{"formula": "Zn3SSeTe", "sg": "Cm", "xc": "r2SCAN+D4", "remark": "doubtful: it includes the strain energy of another functional's geometry", "formation energy per atom [eV per atom]": -0.77}
{"formula": "AuIrSe2", "sg": "R-3m", "xc": "vdW-DF3-opt1", "remark": "doubtful: it includes the strain energy of another functional's geometry", "formation energy per atom [eV per atom]": -0.17}
{"formula": "H2GaCl5", "sg": "P1", "xc": "PET-OMAD-S+D3(BJ) (machine-learned potential)", "formation energy per atom [eV per atom]": -0.90}
{"formula": "Hg2Zn3S3Te2", "sg": "R3m", "xc": "DFT (LDA)", "remark": "doubtful: it includes the strain energy of another functional's geometry", "formation energy per atom [eV per atom]": -0.40}
{"formula": "chalcopyrite ZGP", "sg": "I-42d", "expt.": "formation enthalpy -96.7 kJ/mol", "xc": "DFT-HSE06", "formation energy per atom [eV per atom]": -0.28}
{"formula": "ordered PbS0.2Te0.8", "sg": "R3m", "xc": "MS1", "remark": "doubtful: it includes the strain energy of another functional's geometry", "formation energy per atom [eV per atom]": -0.22}
{"formula": "ordered TiIn0.5Al0.5", "sg": "P4/mmm", "xc": "LAK", "formation energy per atom [eV per atom]": -0.31}
{"formula": "NiCu3In2", "sg": "P-3m1", "xc": "DFT (LDA)", "formation energy per atom [eV per atom]": 0.02}
{"formula": "Ti2NbFe2Pd", "sg": "I4/mmm", "xc": "MS2", "remark": "doubtful: it includes the strain energy of another functional's geometry", "formation energy per atom [eV per atom]": -0.38}
{"formula": "PbRu2O6", "sg": "P-31m", "xc": "SevenNet-l3i5 (machine-learned potential)", "formation energy per atom [eV per atom]": -0.98}
{"formula": "ScTiNO2", "sg": "I212121", "xc": "DFT-PBEsol", "formation energy per atom [eV per atom]": -2.67}
{"formula": "zinc gallium selenide", "sg": "P-42m", "xc": "PBEsol+D3(BJ)", "formation energy per atom [eV per atom]": -0.58}
{"formula": "Sc4PAsBi2", "sg": "P2/m", "xc": "MS2", "remark": "doubtful: it includes the strain energy of another functional's geometry", "formation energy per atom [eV per atom]": -1.11}
{"formula": "ZrTiPbO2", "sg": "Cmcm", "xc": "DFT-PBEsol", "remark": "doubtful", "formation energy per atom [eV per atom]": -2.00}
{"formula": "Cu4TiTe2S2", "sg": "Fmm2", "xc": "DFT-r2SCAN", "formation energy per atom [eV per atom]": -0.51}
{"formula": "Pb4Se2STe", "sg": "Cm", "xc": "PET-MAD-S 1.6 (machine-learned potential)", "formation energy per atom [eV per atom]": -0.63}
{"formula": "HfAg2In", "sg": "P2/m", "xc": "PET-OMat-S (machine-learned potential)", "formation energy per atom [eV per atom]": -0.01}
{"formula": "Sr2SeF2", "sg": "I4/mmm", "xc": "r2SCAN+SOC", "formation energy per atom [eV per atom]": -3.45}
{"formula": "ScHBrI", "sg": "R3m", "xc": "HSE06+D3(BJ)", "formation energy per atom [eV per atom]": -1.55}
{"formula": "NiSnTe2", "sg": "R-3m", "xc": "DFT-PBEsol", "formation energy per atom [eV per atom]": -0.15}
{"formula": "Ti3Cr2Si2C7", "sg": "R3m", "xc": "DFT-PBEsol", "formation energy per atom [eV per atom]": 0.08}
{"formula": "Y3PTe2", "sg": "P-3m1", "xc": "MS2", "formation energy per atom [eV per atom]": -1.59}
{"formula": "BaIr2Si2", "sg": "I4/mmm", "xc": "DFT-HSE06", "remark": "doubtful: it includes the strain energy of another functional's geometry", "formation energy per atom [eV per atom]": -0.93}
{"formula": "SrRu2O6", "sg": "P-31m", "xc": "DFT-r2SCAN", "formation energy per atom [eV per atom]": -1.58}
{"formula": "TaNb5Cd3Ag", "sg": "Amm2", "xc": "DFT (LDA)", "remark": "doubtful: it includes the strain energy of another functional's geometry", "formation energy per atom [eV per atom]": 0.11}
{"formula": "Ca2HFCl2", "sg": "P-4m2", "xc": "TPSS", "formation energy per atom [eV per atom]": -2.40}
{"formula": "V2MoS5Te", "sg": "P3m1", "xc": "DFT (LDA)", "remark": "doubtful: it includes the strain energy of another functional's geometry", "formation energy per atom [eV per atom]": -0.89}
{"formula": "A15 Mo3Sn", "sg": "Pm-3n", "xc": "PET-OMAD-S (machine-learned potential)", "formation energy per atom [eV per atom]": 0.02}
{"formula": "ordered PdSe0.5S1.5", "sg": "P-3m1", "xc": "rVV10", "formation energy per atom [eV per atom]": -0.30}
{"formula": "Ti3WIn2", "sg": "P4/mmm", "xc": "r2SCAN+SOC", "formation energy per atom [eV per atom]": -0.22}
{"formula": "Zr2ZnAl", "sg": "Cmmm", "xc": "MS-PBEl", "formation energy per atom [eV per atom]": -0.38}
{"formula": "ScAgS2", "sg": "C2", "xc": "PET-OMat-S+D3(BJ) (machine-learned potential)", "formation energy per atom [eV per atom]": -1.34}